First-principles data

[r²SCAN+rVV10] bare W(110), inhibitor layer of trimethoxy(propyl)silane (bound by Si(nPr)(OMe)3 → SiC5H13O2* + CH2O* + ½ H2), 1.48 nm² cell, 0.7 molecules per nm²: average length of the Si–W bonds anchoring the molecules to the surface = 2.49 angstrom, average length of the O–W bonds anchoring the molecules to the surface = 2.19 angstrom, mean Q_Bader of a molecule's largest adsorbed fragment = -0.38 e, difference in cell dipole moment, inhibited minus uninhibited surface (positive if its positive end points outward) = 0.96 e Å